Simulation summary

compound & system & functional & remark & infrared intensity (per cell, field normal to the surface) [km/mol] \\
\hline
hydroxylated α-cristobalite SiO$_{2}$(101) (single silanols, 4.9 OH/nm²) & band of the O-H stretch of weakly hydrogen-bonded OH bonded to Si (one mode per cell) at the reacting site before the step Ta-O-H* + HfCl4 → Ta-O-HfCl3* + HCl (earlier: TaCl5 binds at O-H and loses Cl as HCl, then H2O replaces the grafted group's Cl with OH, releasing HCl (four times)), 1.6 nm² per periodic cell & r2SCAN+rVV10 & not checked against measurements & 16 \\